Computed values

At the r2SCAN level, rhombohedral Sc3AgSb2Te2 [R3m, No. 160] shows a magnetization M of 0.0 μB/atom.

At the r2SCAN+rVV10 level, orthorhombic InGaAs2 [Pca2_1, No. 29] shows a ρ of 5.50 g/cm3, an energy above the convex hull of competing phases of 12 meV/atom and a cohesive energy (E_coh) of 3.33 eV atom⁻¹.

At the r2SCAN level, Ca3La2Te2O12 [P21/c] shows a magnetization M of 0.0 μB/atom.

According to r2SCAN, the (3-1-21) surface of Lu6Pt7Cu [R-3] has an E_surf of 1.4 J m⁻².

At the revTPSS level, tetragonal MoAg55Al8 [P4/mmm, No. 123] shows a magnetization M of 0.0 μB/atom.

According to r2SCAN, TeSO6 [P-1] has a magnetization M of 0.0 μB/atom.

According to r2SCAN, orthorhombic TiW2Ga2B4 [Immm, No. 71] has a ρ of 10.47 g/cm3, an energy above the convex hull of competing phases of 68 meV/atom, a cohesive energy (E_coh) of 6.15 eV atom⁻¹ and a D(EF) of 0.13 per eV per atom.

According to r2SCAN+rVV10, trigonal Al2Te3 [P-3m1, No. 164] has a computed electronic band gap of 1.3 eV. As measured, Al2Te3 (phase not stated) has a band gap of 2.5 eV.

According to r2SCAN+rVV10, La2HfTe4S [Pbam] has a heat of formation of -1.7 eV atom⁻¹.

At the r2SCAN level, hexagonal TiSi2N4 [P6_3/mmc, No. 194] shows a ρ of 3.62 g/cm3 and a cohesive energy (E_coh) of 5.97 eV atom⁻¹.

At the r2SCAN+U+rVV10 level, a tetragonal CuReO4(112) slab [I4_1/a, No. 88] shows an E_surf of 0.3 J m⁻².

At the HSE06 level, RbScF4 [Ima2] shows a computed minimum direct band gap of 8.88 eV.

At the HSEsol level, tetragonal Zn16Ge15Sb32Te [P-4, No. 81] shows an atomic volume of 28 A^3/atom.

At the r2SCAN level, Si17O6N14 [P21] shows a ρ of 2.76 g/cm3, an energy above the convex hull of competing phases of 32 meV/atom and a cohesive energy (E_coh) of 5.98 eV atom⁻¹.

According to r2SCAN, tetragonal Ba2Nb2O5N [I4/mmm, No. 139] has a ρ of 6.66 g/cm3, an energy above the convex hull of competing phases of -3 meV/atom, a cohesive energy (E_coh) of 6.44 eV atom⁻¹ and a D(EF) of 0.19 per eV per atom.

According to r2SCAN, monoclinic CuCo2O3(OH) [P2_1/m, No. 11] has a heat of formation of -1.2 eV atom⁻¹.

At the RPBE level, a rhombohedral Co4Ge(01-15) slab [R-3m, No. 166] shows a N adsorption energy (RPBE) of -0.46 eV, an O adsorption energy (RPBE) of 0.10 eV and a difference in energy of adsorption (N minus O) at the GGA-RPBE level of -0.56 eV.

According to r2SCAN, Hf4Ru5Si [R-3m] has a heat of formation of -0.8 eV atom⁻¹.

According to DD-r2SCANH with spin-orbit coupling, monoclinic InNbMoO7 [P2_1/m, No. 11] has an excess of the smallest direct bandgap over the fundamental bandgap at the DD-r2SCANH level of 0.81 eV.

At the r2SCAN level, orthorhombic RaLa2O4 [Pnma, No. 62] shows a magnetization M of 0.0 μB/atom.

According to r2SCAN+rVV10, trigonal SnNb2S6 [P-3m1, No. 164] (remark: the magnetic order is undecided) has a magnetization M of 0.2 μB/atom.

At the r2SCAN+rVV10 level, tetragonal La2Ir [I4/mmm, No. 139] (spin polarisation off) shows a ρ of 8.68 g/cm3, a cohesive energy (E_coh) of 5.82 eV atom⁻¹ and a D(EF) of 1.041 per eV per atom.

According to r2SCAN, orthorhombic TaW2Ga2B4 [Immm, No. 71] has an atomic volume of 11 A^3/atom.

At the r2SCAN level, rhombohedral Ti3Au2N2 [R-3m, No. 166] shows a ρ of 10.36 g/cm3, an energy above the convex hull of competing phases of 51 meV/atom, a cohesive energy (E_coh) of 5.62 eV atom⁻¹ and a D(EF) of 0.51 per eV per atom.